DFT results

Crystal  Space group  Functional  Theoretical Eg in the Hubbard-I limit (zero or 4f-level-limited) [eV]
In2YbTe3  I4/mmm  PBEsol with Hubbard-I f levels  0.0
YbGa4  C2/m  PBEsol with Hubbard-I f levels  0.0
NdOs2B2  Fddd  PBEsol with Hubbard-I f levels  0.0